Simulation summary

Crystal & Space group & System & Functional & Remark & Result \\
\hline
Ag1 Cu2 Sb2 Sr1 & P-3m1 & (10-10) surface, film thickness 11.4 Å & SOGGA & - & DOS within ~0.2 eV of EF 0.456 states/eV per atom \\
Zr2In & C2/m & (001) surface, 20.7 Å film & optB88-vdW & - & DOS within ~0.2 eV of EF 0.991 states/eV per atom \\
Au3 Si2 Sr1 & C2/m & (100) surface, film thickness 14.6 Å & HISS & doubtful & DOS within ~0.2 eV of EF 0.210 states/eV per atom \\
In1 Mn1 Ti2 & P4/mmm & (110) surface, film thickness 4.3 Å & GGA-PBEsol & - & DOS within ~0.2 eV of EF 1.000 states/eV per atom \\
Ir2 Mg1 Zn6 & - & (11-20) slab, film thickness ca. 7 Å, Miller–Bravais indices {10-10} in the underlying hexagonal lattice & DFT-LDA & doubtful & DOS within ~0.2 eV of EF 0.348 states/eV per atom \\
Bi1 Y1 Zr1 & I4/mmm & - & GGA-PBEsol & - & DOS within ~0.2 eV of EF 0.932 states/eV per atom; GH 39.37 GPa; Young's modulus (Voigt–Reuss–Hill average) 101.5 GPa; elastic stiffness c11 112.7 GPa; elastic stiffness c12 74.04 GPa; elastic stiffness c13 48.98 GPa \\
SnGeTe3 & Ima2 & (010) surface, 6.3 Å film & GGA-PBEsol & - & DOS within ~0.2 eV of EF 0.319 states/eV per atom \\
Br4 Cl2 K2 Nb1 & C2/m & - & TM & - & DOS within ~0.2 eV of EF 1.092 states/eV per atom \\
Al2 Rh1 Ta1 & P4/mmm & - & HSE & - & DOS within ~0.2 eV of EF 0.251 states/eV per atom \\
AuAg3In & R3m & - & DFT-LDA & - & DOS within ~0.2 eV of EF 0.283 states/eV per atom \\
Co1 Ru2 Sc3 & P4/mmm & (110) surface, film thickness 8.9 Å & vdW-DF3-opt1 & - & DOS within ~0.2 eV of EF 1.035 states/eV per atom \\
Co4 Ga3 Ta1 & I4/mmm & (100) surface, film thickness 4.1 Å & GGA-PBEsol & - & DOS within ~0.2 eV of EF 0.981 states/eV per atom; largest single-site spin moment (m_max) 0.000 μ_B \\
Zr3Se & I-4 & (100) surface, 11.0 Å film & DFT-LDA & - & DOS within ~0.2 eV of EF 1.127 states/eV per atom \\
Ag1 Ca5 Pd4 & P4/mmm & - & r²SCAN & - & DOS within ~0.2 eV of EF 0.316 states/eV per atom \\
Rh1 Sn4 & I4_1/acd & (110) surface, film thickness 4.4 Å & HSE & - & DOS within ~0.2 eV of EF 0.333 states/eV per atom \\
L21 Ni2MnSn & - & (110) surface, film thickness 4.2 Å & r²SCAN & - & DOS within ~0.2 eV of EF 0.615 states/eV per atom; spin polarization around the Fermi energy -3.72 %; largest single-site spin moment (m_max) 4.029 μ_B \\
Al2 Cu5 Si1 & I4/mmm & (100) surface, film thickness 7.5 Å & DFT-LDA & doubtful: the cells may differ in a second way, such as a distortion that only some of them made, so their differences needn't come from the stated change & DOS within ~0.2 eV of EF 0.278 states/eV per atom \\
Co1 Sn1 Ti4 & P4/mcc & (101) surface, film thickness 6.0 Å & GGA-PBEsol & - & DOS within ~0.2 eV of EF 1.577 states/eV per atom \\
La3FeAl3Si2 & P-62m & (10-10) surface, 18.3 Å film & HISS & - & DOS within ~0.2 eV of EF 0.251 states/eV per atom \\
Ta4Ru & I4/m & (110) surface, 10.2 Å film & HSE & - & DOS within ~0.2 eV of EF 0.751 states/eV per atom \\
Au2 Ca2 Zn1 & - & (100) slab, thickness ≈ 11 Å, indices referred to the ordered cell, Ba substituted for the outermost Ca & DFT-LDA & doubtful & DOS within ~0.2 eV of EF 0.572 states/eV per atom \\
Mo1 V1 & Fd-3m & (110) surface, film thickness 4.3 Å & r2SCAN+D3(BJ)-ATM & - & DOS within ~0.2 eV of EF 1.440 states/eV per atom \\
Ti1 W3 & Immm & (010) surface, film thickness 6.6 Å & HSE & - & DOS within ~0.2 eV of EF 0.834 states/eV per atom \\
C4 Nb1 Ta2 Ti1 & I-4m2 & (100) surface, film thickness 4.4 Å & r²SCAN & doubtful & DOS within ~0.2 eV of EF 0.430 states/eV per atom \\
Ag1 Al3 Ni2 & P3m1 & (11-20) surface, film thickness 8.3 Å & DFT-LDA & - & DOS within ~0.2 eV of EF 0.652 states/eV per atom \\
Fe5 Rh1 & C2/m & (100) surface, film thickness 17.2 Å & HSE & - & DOS within ~0.2 eV of EF 0.372 states/eV per atom; spin polarization around the Fermi energy -44.13 %; largest single-site spin moment (m_max) 3.401 μ_B \\
Si2 Ta1 Zr2 & P4/mbm & - & TM & - & DOS within ~0.2 eV of EF 0.413 states/eV per atom \\
In1 Pd3 & P6_3/mmc & (0001) surface, film thickness 11.3 Å & rev-vdW-DF2 & doubtful & DOS within ~0.2 eV of EF 0.804 states/eV per atom \\
Mo6 Nb2 W1 & C2/m & (100) surface, film thickness 12.1 Å & r2SCAN+SOC & - & DOS within ~0.2 eV of EF 0.635 states/eV per atom \\
Heusler NbNi2Ga & - & (110) surface, film thickness 6.3 Å & r²SCAN & - & DOS within ~0.2 eV of EF 0.857 states/eV per atom \\
Au2 Ir1 Zn5 & I4/mmm & (100) surface, film thickness 6.0 Å & r2SCAN+SOC & - & DOS within ~0.2 eV of EF 0.281 states/eV per atom \\
Sb1 Sc1 Sr1 & P4/nmm & (100) surface, film thickness 6.8 Å & WC & - & DOS within ~0.2 eV of EF 0.970 states/eV per atom \\